First-principles data

With r²SCAN+rVV10, we obtain for an MFM capacitor at V = 0 (film: Pca21 ZrO₂ (111), both electrodes: Ru (0001)) (6 cation planes thick, hcp Ru strained to fit the film, abrupt single-domain model, polarization counted from cubic fluorite, with 1/2 H added for each outermost cation at its top interface, polarized toward the top interface) (remark: not checked against measurements; includes any change in the interface's reconstruction) an energy change from the stoichiometric interface, relative to H₂ at 0 K, uncorrected of -0.59 eV per H added.
With PBEsol with a finer k-mesh on r²SCAN+rVV10 geometries, we obtain for a shorted MIM capacitor with a wurtzite Al₀.₆₇Sc₀.₃₃N(0001) dielectric and Mo(110) electrodes (8 cation planes thick, ordered alloy with zigzag chains of the rarer cation, bcc Mo strained to fit the film, abrupt single-domain model, with 1/3 H added for each outermost cation at its top interface, polarized away from the top interface) (remark: not checked against measurements; includes any change in the interface's reconstruction) an energy change from the stoichiometric interface, relative to H₂ at 0 K, uncorrected of -0.09 eV per H added.